First-principles data

rSCAN run on Ti₇Te (space group Fm3̄m, no. 225) finished: density of states within about 0.2 eV of the Fermi level = 1.283 states/eV per atom
LDA run on HfSnS₄ (space group C2/m, no. 12), (100) in-plane biaxial strain of +3% finished: density of states within about 0.2 eV of the Fermi level = 0.128 states/eV per atom
SOGGA run on Sc2MnRuCo4C2 (space group I4/mmm) finished: density of states within about 0.2 eV of the Fermi level = 0.617 states/eV per atom, spin polarisation near the Fermi level = -59.05 %, largest spin moment on one atom = 1.391 μB
GGA-PBEsol run on Mo₃GeSi₅ (space group I4mm, no. 107), (110) in-plane biaxial strain of +2% finished: density of states within about 0.2 eV of the Fermi level = 0.116 states/eV per atom, energy relative to the unstrained cell = 16.88 meV/atom, mean in-plane stress, positive in tension = 9.574 GPa
HSE run on HfPd₈ (space group I4/mmm, no. 139) finished: density of states within about 0.2 eV of the Fermi level = 0.603 states/eV per atom, shear modulus (Hill average) = 46.44 GPa, Young's modulus (Hill average) = 127.9 GPa, elastic constant C11 = 283.6 GPa, elastic constant C12 = 93.07 GPa, elastic constant C13 = 152.4 GPa
SCAN+rVV10 run on Ti2AuAg (space group I4/mmm) finished: density of states within about 0.2 eV of the Fermi level = 1.249 states/eV per atom, mean Fermi velocity = 3.855 10⁵ m/s
LDA (VWN) run on Hf₂RuGe₂ (space group P4/mbm, no. 127) finished: density of states within about 0.2 eV of the Fermi level = 0.314 states/eV per atom
r²SCAN run on TiMoCo6 (space group P-6m2), -3% biaxial strain in the (0001) plane finished: density of states within about 0.2 eV of the Fermi level = 0.759 states/eV per atom, mean in-plane stress, positive in tension = -19.53 GPa
r²SCAN run on Nb₆AlGa (space group Pm3̄, no. 200) finished: density of states within about 0.2 eV of the Fermi level = 1.360 states/eV per atom
PBEsol+SOC run on Ti₃Nb₃Au₂ (space group R32, no. 155) finished: density of states within about 0.2 eV of the Fermi level = 0.678 states/eV per atom
LDA run on Sc₄Pd₃ (space group R3̄m, no. 166) finished: density of states within about 0.2 eV of the Fermi level = 0.896 states/eV per atom
GGA-PBEsol run on In₂Te (space group Cmcm, no. 63), external pressure of 4 GPa finished: density of states within about 0.2 eV of the Fermi level = 0.406 states/eV per atom